When a neutral Ga-on-Au antisite in Y3Au2Ga [P4/mmm] (24-atom cell, from the pure elements) is calculated with r2SCAN meta-GGA, the E_form is 0.59 eV. We ran PET-OMat-S (machine-learned potential) on the point defect Nb_Ti (q = 0) (site 2 of 4) in NbTi3C2N2 [Pm] (32-atom cell, μ_i = μ_i(pure element)) and found that its E_form is 1.37 eV. We ran SevenNet-l3i5 (machine-learned potential) on the point defect V_Ca (q = 0) (site 1 of 2) in In12MgCa3 [P4/mmm] (32-atom cell, μ_i = μ_i(pure element)) and found that its E_form is 1.69 eV. When the point defect H_i (q = 0) in AuYSi [Pnma] (24-atom cell, μ_i = μ_i(pure element)) is calculated with r2SCAN meta-GGA (remark: doubtful: it includes the strain energy of another functional's geometry), the E_form is -0.08 eV. We ran DFT (PBEsol) on a neutral Ba-on-V antisite (6-fold site) in Ba2V5O9 [P4/mmm] (32-atom cell, from the pure elements) and found that its E_form is 7.13 eV. We ran HSE06 hybrid DFT on the point defect Ni_Cu (q = 0) (site 2 of 3) in AlCu3Ni4 [Pmm2] (32-atom cell, μ_i = μ_i(pure element)) (remark: doubtful: it includes the strain energy of another functional's geometry) and found that its E_form is -0.22 eV. When the point defect V_Ta (q = 0) in Pd9Ta2Mg [P4/mmm] (24-atom cell, μ_i = μ_i(pure element)) is calculated with DFT (PBEsol), the E_form is 3.24 eV. When the point defect V_As (q = 0) (next to 3 B and 1 Ga) in GaBAs2 [P3m1] (36-atom cell, μ_i = μ_i(pure element)) is calculated with DFT-LDA (remark: doubtful: it includes the strain energy of another functional's geometry), the E_form is 1.28 eV. When the point defect Sb_Al (q = 0) (site 4 of 5) in Al5InP5Sb [Cm] (36-atom cell, μ_i = μ_i(pure element)) is calculated with optPBE-vdW, the E_form is 2.38 eV. When the point defect Sb_Rh (q = 0) (site 2 of 3) in Sn3Rh4Sr2Sb [P-4m2] (30-atom cell, μ_i = μ_i(pure element)) is calculated with DFT (PBEsol), the E_form is 1.07 eV. We ran DFT (PBEsol) on the point defect At_Ag (q = 0) in AgCa2O6At [R3] (40-atom cell, μ_i = μ_i(pure element)) and found that its E_form is -1.83 eV. We ran GAM on a neutral Y vacancy (7-fold site) in Y2MnS4 [Cmc21] (28-atom cell, from the pure elements) (remark: not the ground state; doubtful: it includes the strain energy of another functional's geometry) and found that its E_form is 6.43 eV.